Calculated properties

compound; symmetry; system; functional; remark; result
θ-alumina; -; Hf–H defect pair (Hf_Al–H_i), lowest formation energy configuration for each q; HSE06; "the supercell may bias an open shell's anisotropy; not checked against measurements"; "gradient of formation energy against tensile biaxial strain, (001) plane, charge -1, p-type limit (EF at VBM) -266 meV/%; dE_f/dε (uniaxial stress ∥ [100], tensile ε > 0, q = -1, EF = E_VBM) -55 meV/%"
the first transition state in the aqueous cleavage of the Si-N bond of Si(NHSiH3)2(NH2)-NHSiH3 (a cluster model of silicon nitride) by HF with HCl; -; "3 further explicit waters, etchant at 1 mol/L, its parts already together, associative path; at this point: Si-F forms and H transfer"; B3LYP-D4/C-PCM; -; "Si–N distance to the leaving group 1.711 Å; imag. freq. (abs. value) 106 cm^-1; interatomic distance r(Si-F) for the developing bond 2.424 Å; ∠(forming bond, bond to LG) 78 °"
non-crystalline In–Ga–Zn oxide with [In]:[Ga]:[Zn] = 2:3:1; -; Ga atom (bonded to 4 O at 1.82 to 1.84 Å), defect-free, melt-quenched sample 6; LAK on r2SCAN geometries; "such values missed their lab check; a learned potential made the glass"; ⁷¹Ga QCC (C_Q) 18.7 MHz
otherwise clean GaAs(001) with the β2(2×4) reconstruction; -; "reaction C(CH3)3* → H* + CH2C(CH3)2(g) (β-hydride elimination; the group's β H atom goes to the As atom that bore the alkyl) at the two atoms of one dimer (As-C(CH3)3 and bare As), dimer of the uppermost layer, lateral cell area of 2.55 nm²"; rev-vdW-DF2//r2SCAN+rVV10; "not checked against measurements; other bonds change too; the surface rearranged as it relaxed"; "net reaction energy to the desorbed, separated products 1.44 eV; reaction energy to the adsorbed products, before desorption 1.17 eV; energy needed to release the adsorbed product into the gas phase 0.27 eV"
gaseous AlMe2(CF3); -; name: dimethyl(trifluoromethyl)aluminium; G0W0@ωB97X-D3(BJ)//ωB97X-D3(BJ); not checked against measurements; "BE of occupied level 14 (levels counted from the highest, degeneracies grouped) 37.3 eV; BE of occupied level 15 (levels counted from the highest, degeneracies grouped) 39.8 eV"
Si2H6(ads) → SiH3SiH2(ads) + H(ads) over Cl-precovered (7.2 per nm²) Ru/Si-terminated RuSi(110) of the CsCl type; -; lateral cell area: 0.97 nm²; harmonic transition-state theory on optB88-vdW//rev-vdW-DF2; "the same calculation in rev-vdW-DF2 missed its lab check on clean surfaces' barriers; the surface itself rearranges; an adsorbate has partly split; the layer rearranges into a higher form than its reference, and a lower one may exist"; log10 of the reverse rate constant in s⁻¹ at 300 °C, per site at unit coverages 10.1
Si(100)(2×1) with 0.5 ML OH and 0.5 ML H paired on each dimer, with OH confined to one side of the row; -; "N atom (in a molecule with no bond to the surface; bonded to 2 C and Hf; one of 3 alike) of intact adsorbed HfCp(NMe2)3, surface coverage 0.85 nm⁻²"; r2SCAN ΔSCF on r2SCAN+rVV10 geometries; "not checked against measurements; the surface is metastable, as it has a lower form"; "N 1s binding-energy shift relative to gas-phase HfCp(NMe2)3 (N bonded to 2 C and Hf), averaged over 3 atoms of this kind 0.07 eV; initial state contribution to the N 1s XPS shift relative to N bonded to 2 C and Hf in HfCp(NMe2)3 vapour, mean of 3 such atoms 0.94 eV; ΔBE_FS(N 1s) vs. N bonded to 2 C and Hf in gas-phase CpHf(NMe2)3, averaged over 3 such atoms -0.87 eV"
bare tetragonal SrTiO3(001), SrO-ended; -; ordered monolayer of the sulfonic acid C18H38O3S (R-SO3H → RSO3* + H*, R = octadecyl, H* on a surface anion), coverage 2.2 molecules nm⁻², 2 per surface cell; BEEF-vdW on rev-vdW-DF2 geometries; "this kind of calculation missed its lab check; such changes were mostly too negative"; change in work function after coating, taken as the vacuum-level step with band bending neglected 1.69 eV
α-AlF3(01-12), six-coordinated site; -; ligand transfer F* + Hhfac → hfac* + HF, which hands hfac to a top Al atom (originally bonded to 6 F), A = 1.92 nm² per surface cell; HSE06-D3(BJ)//r2SCAN+rVV10; not checked against measurements; "energy of the most strongly bound state found relative to the separated reactants -2.33 eV; energy of the separated products relative to the most strongly bound state found 1.45 eV"
HF-induced Zr–O bond scission in ZrF3-OSi(OH)3 (a cluster representing zirconium silicate) in water; -; 3 added explicit waters, c(etchant) = 1 mol/L, via initial addition of the new group to the metal; r2SCAN-D4/SMD//B3LYP-D4; "this method missed its lab check; the metal has fewer neighbors than in many solids, so may react far more easily than its film; the metal may hold too few waters; ωB97M-V's barriers on metals are below measured ones; forms with a further bridge, which can be much lower, were left out"; "largest free energy barrier at 25 °C measured from the reactants or any preceding minimum 36.0 kJ/mol; decadic logarithm of the Eyring–Polanyi rate per bond in s⁻¹ at 25 °C with etchant at 1 mol dm⁻³ 6.5"
(La + V)-doped rutile TiO2 (16-f.u. cell, Ti sites substituted with 1 La and 1 V); -; stress-free P1 cell, most stable atomic arrangement found, axes from the ideal rutile unit cell (a ≤ b); PBEsol on r2SCAN+rVV10 geometries; "not checked against measurements; the rutile cell is partly reconstructed; the rutile cell can't hold a distortion that may lower it"; "a-axis Born effective charge averaged over the Ti atoms 5.83 e; average Born effective charge of Ti along the b axis 5.83 e; mean cc component of the Born effective charge tensor of Ti 7.27 e; a-axis Born effective charge averaged over the V atoms 5.96 e; average Born effective charge of V along the b axis 6.07 e; mean cc component of the Born effective charge tensor of V 5.46 e"
the reaction Al(C2H5)2Cl* → Al(C2H5)2* + Cl* on Al/Ru-terminated RuAl(110); -; -; RPBE//rev-vdW-DF2; -; "transition-state energy relative to the adsorbed reactant 0.24 eV; transition-state energy relative to the gas-phase reactant -0.51 eV"
La/V-codoped ZrO2 in the antipolar Pbca phase, 6.25 cation% La and 6.25 cation% V; -; zero stress, one Zr28La2V2O64 special quasirandom structure (SQS); r2SCAN; not checked against measurements; energy relative to the m-phase 49.5 meV per formula unit
the reactant complex of the gas-phase protolysis NbCl5 + CH3CH2OH → Nb(CH3CH2O)Cl4 + HCl; -; singlet; PBE0-D3(BJ)//ωB97X-D3(BJ); not checked against measurements; H − H(separated reactants) at 298 K -77.3 kJ/mol
Si-Ge hydrolysis step in acidic wet etching of SiGe (modeled by the Si(OH)3-GeH3 cluster) with aqueous H3O⁺; -; 3 additional explicit H₂O, etchant at 1 mol L⁻¹, associative reaction path; r2SCAN-D4/SMD//B3LYP-D4; "this method missed its lab check; probably too high, as the hydronium must stay beside the bond"; "reactant-complex free energy at 25 °C, referenced to the free reactants 23.1 kJ/mol; Gibbs free energy of the first transition state (Si-O bond formation) relative to the separated reactants at 25 °C 80.8 kJ/mol; Gibbs free energy of the first intermediate (adduct) relative to the separated reactants at 25 °C 78.3 kJ/mol; ΔG‡ of the second TS (Si–Ge scission with H transfer, 25 °C) measured from the separated reactants 117.4 kJ/mol; Gibbs free energy change at 25 °C from the separated reactants to the second intermediate, with the bond broken and a new group bonded to the central atom 97.3 kJ/mol; G_rel of the product complex (25 °C, reference: infinitely separated reactants) -51.7 kJ/mol"
bare (001) surface of monoclinic HfO2; -; intact adsorbed SF6, surface coverage 0.95 nm⁻²; r2SCAN on r2SCAN+rVV10 geometries; the surface is metastable, as it has a lower form; vacuum level with the adsorbate relative to that of the adsorbate-free surface -0.59 eV
wurtzite ZnO with Na on 16.7% of the cation sites and In on 16.7% of the cation sites; -; stress-free, one quasi-random Zn32Na8In8O48 cell; r2SCAN+rVV10; the gap is narrow, which makes responses unsure; "average Born effective charge of O perpendicular to the c axis -2.03 e; mean Z*zz of O (z ∥ c) -2.09 e"
gaseous Si(NEt2)(OMe)3; -; name: (diethylamino)trimethoxysilane; G0W0@ωB97X-D3(BJ)//ωB97X-D3(BJ); -; "BE of occupied level 13 (levels counted from the highest, degeneracies grouped) 14.6 eV; BE of occupied level 14 (levels counted from the highest, degeneracies grouped) 14.9 eV; BE of occupied level 15 (levels counted from the highest, degeneracies grouped) 15.3 eV; BE of occupied level 16 (levels counted from the highest, degeneracies grouped) 15.5 eV; BE of occupied level 17 (levels counted from the highest, degeneracies grouped) 16.0 eV; BE of occupied level 18 (levels counted from the highest, degeneracies grouped) 16.4 eV"
cubic RuTi; Pm-3m, no. 221; Cl diffusing interstitially, P_HCl = P_H2 = 1 bar, hypothetical dilute solution with compound formation suppressed; RPBE + harmonic transition-state theory on rescaled r2SCAN geometries and vibrations; not checked against measurements; "log₁₀ of the permeability Φ (atoms m⁻¹ s⁻¹) at 100 °C -80.0; log₁₀ of the permeability Φ (atoms m⁻¹ s⁻¹) at 400 °C -36.7; log₁₀ of the permeability Φ (atoms m⁻¹ s⁻¹) at 800 °C -16.5"
rutile GeO2; P42/mnm; Sb on Ge's site next to Si on Ge's site, charge +1, atom: O with 1 Si at 1.81 Å, 1 Ge at 1.96 Å and 1 Sb at 1.96 Å, 1.8 Å from the defect; r2SCAN ΔSCF; such values missed their lab check; "ΔEB(O 1s) relative to the perfect crystal 0.71 eV; initial-state contribution to the O 1s core-level shift relative to the perfect crystal 0.64 eV; final-state term of the O 1s CLS (referenced to the defect-free bulk) 0.07 eV"
near-interface Ga dangling bond (N3 backbonds) + OH, SiO2 on polar Al0.25Ga0.75N; -; cation-polar (0001) Al0.25Ga0.75N/SiO2 interface #1, site 0.6 Å into Al0.25Ga0.75N; HISS; "one site in one model; the site was built around H, so may be tight; a lower structure may be missing; the passivant also bonds to other atoms; not checked against measurements"; "ΔE_rxn for passivation against O2 and H2 molecules at a mid-gap EF of Al0.25Ga0.75N (negative exothermic) -3.23 eV; passivation reaction energy (negative if exothermic) from H2O, releasing 1/2 H2, Fermi level at mid-gap of Al0.25Ga0.75N -0.47 eV"
Cl diffusion along the coincidence interface of Cu(111) with Ta-terminated rock-salt TaN(111); -; matched at 13:9 surface cells, rotated by 13.9°, TaN strained by -2.3% and -2.3%; RPBE; "the same calculation in r2SCAN missed its lab check; an idealized interface"; "Q ∥ [-101] (incl. any defect formation) 1.40 eV; Q ∥ [1-21] (incl. any defect formation) 1.40 eV; activation energy difference relative to bulk diffusion, along the easiest direction 0.15 eV; minimum Qgb plus segregation energy, relative to lattice diffusion -0.57 eV"
hexagonal TiRuP; P-62m, no. 189; -; RPBE + Boltzmann transport; "the same calculation in r2SCAN missed its lab check; the phonons aren't converged; the lattice has imaginary phonons at 295 K in one or more functionals; the mean free path is too short for Boltzmann transport to be reliable"; "ρph along the a axis at 373 K 831 uOhm cm; phonon-limited electrical resistivity along c at 373 K 213 uOhm cm; average electrical resistivity over crystal directions at 373 K, phonon scattering only 422 uOhm cm"
V_Ga close to the coherent Al0.5Ga0.5N/GaN(0001) heterointerface, Al0.5Ga0.5N strained to GaN; -; 6.2 Å into GaN from interface 1, Ga-polarity (0001) face of GaN touching Al0.5Ga0.5N, 4 bonds to N; HISS; "one site in one model; the same calculation in HSE06 missed its lab check"; "energy of the 0/-1 transition level relative to the valence-band edge of GaN 1.80 eV; energy of the -1/-2 transition level relative to the valence-band edge of GaN 2.28 eV; energy of the -2/-3 transition level relative to the valence-band edge of GaN 2.70 eV"